First-principles data

With ωB97M-V//r2SCAN+rVV10, we obtain for the reaction O-H* + RuO4 → O-RuO3(OH)* on SiOCH model surface of methylated a-SiO2 (2.8 Si-CH3/nm², 1.4 OH/nm²) (simulation cell cross-section 1.45 nm²) (remark: not checked against measurements; its electronic state is in doubt; one patch of a glass that a learned potential made; the slab may have a lower form) an energy of the adsorbed products relative to the separated reactants of 0.70 eV.

Calculations on the reaction SiH4(g) + Cl* → H* + SiH3Cl(g) (exchange with a surface group; the two bonds swap partners) at a surface Si atom on Cl-covered Si(001)-2×1, strained by −1.5% in its plane (2.29 nm² cell) with HSE06-D3(BJ)//r2SCAN+rVV10 (remark: not checked against measurements; includes a rearrangement after desorption) yield a desorption energy of the gas-phase product of -0.09 eV.

With optB88-vdW//rev-vdW-DF2, we obtain for the reaction N(CH3)2* → CH3NCH2* + H* on Al-terminated θ-CuAl2(001) (remark: the same calculation in rev-vdW-DF2 missed its lab check; the barrier may be too low, as DFT didn't follow the whole path) a reaction barrier measured from the adsorbed reactant of 0.91 eV.

With LAK ΔSCF on r2SCAN geometries, we obtain for a Zn atom (neighbours O at 1.91, 1.92 and 1.94 Å; nearest metal Zn at 2.99 Å; 2.37 Å from the defect) at an O vacancy (charge +2; the missing O was bonded to 4 Zn; nearest metals Zn at 2.0 Å, Zn at 2.4 Å, Zn at 2.4 Å, Zn at 2.5 Å and Zn at 3.2 Å) in non-crystalline In-Zn oxide of metal composition In:Zn = 1:5 (remark: not checked against measurements; a learned potential made the glass; includes a lasting rearrangement of the glass; without the cell's charged background, about 0.2 eV higher per unit of positive charge) a Zn 2p core-level binding energy shift relative to the Zn average in the defect-free film of 0.84 eV.

With HSE06 on r2SCAN geometries, we obtain for InP (F-43m) at 6.25% Se occupancy of the P site (1.2×10²¹ Se atoms per cm³) (periodic dopant array, charge state q = 0, cell fixed to the undoped r2SCAN+rVV10 lattice, no SOC) (remark: not checked against measurements) a n/ND of 1 and a calculated undoped host band gap of 1.389 eV.

Calculations on the first saddle point on the reaction path for In–O bond rupture by HCl in water-solvated InF2(H2O)-OIn(OH)2(H2O) (cluster model for In2O3) (3 further explicit waters, etchant at 1 mol/L, its parts already together, a path on which the metal first binds the new group; at this point: In-Cl forms) with ωB97M-V/SMD//B3LYP-D4 yield a Wiberg index of the scissile In–O bond to the leaving group of 0.42, a central In atomic charge (IAO) of 1.63 e, an IAO partial charge of the leaving oxygen atom of -0.90 e and a Wiberg bond index of the forming In–Cl bond of 0.18.

With rev-vdW-DF2, we obtain for Mo(111) with adsorbed CH3C(CH2)N a net Bader charge of the adsorbate of -1.46 e, an adsorption-induced work function change at a coverage of one adsorbate per 1.2 nm² of -0.29 eV and a highest unscaled harmonic adsorbate frequency ω_max of 3007 cm^-1.

With RPBE//r2SCAN+rVV10, we obtain for the reaction HCl(g) → Cl(surface) + 1/2 H2(g) on Cl adsorbed on clean Cu(111), coverage 1.5 nm⁻² (0.66 nm^2 surface supercell) (remark: r2SCAN+rVV10 missed its lab check) an integral reaction energy at this coverage, averaged from zero coverage of -0.55 eV.

Calculations on the elementary step cyclo[CCCH2CH2CHCHCH2CH]* + O* -> cyclo[CCCH2CH2CCHCH2CH]* + OH* on the Rh(211) surface with rev-vdW-DF2 (remark: this method missed its lab check) yield a transition-state energy relative to the separately adsorbed reactants of 1.70 eV.

With DFT-r2SCAN, we obtain for the 24 Zn atoms in non-crystalline InGaZnO4 formed by cooling at 270 kelvin per picosecond (pristine structure from quench run 2) (remark: such values missed their lab check; a learned potential made the glass) a mean abs(C_Q) of Zn-67 over all sites of 26.1 MHz, a mean absolute ⁶⁷Zn C_Q of the 19 ZnO4 sites of 24.2 MHz and a mean absolute ⁶⁷Zn C_Q of the 3 ZnO5 sites of 21.8 MHz.

Calculations on a surface O atom (bonded to 3 Hf, and to Hf of the adsorbate; 0.2 Å below the adsorbate-free surface's top heavy atom) beside the adsorbed product of the step HfCl4 → HfCl3* + Cl* on clean m-HfO2(-111) (adsorption density 0.76 nm⁻²) with r2SCAN on r2SCAN+rVV10 geometries (remark: the product may have lower forms) yield a ground-state Bader charge of O of -1.34 e and an O Bader charge (core-hole state, incl. hole charge) of -0.82 e.

Calculations on the gas-phase addition WOF4 + NH3 → W(NH2)(OH)F4 with transition-state theory with Eckart tunneling on ωB97M-V//ωB97X-D3(BJ) (ωB97X-V for some structures) (remark: not checked against measurements; may be far slower at low pressure) yield a high-pressure-limit log₁₀(reaction efficiency per collision) at 100 °C of -18.8, a high-pressure-limit log₁₀(reaction efficiency per collision) at 200 °C of -15.7, a high-pressure-limit log₁₀(reaction efficiency per collision) at 300 °C of -13.6 and a high-pressure-limit log₁₀(reaction efficiency per collision) at 400 °C of -12.2.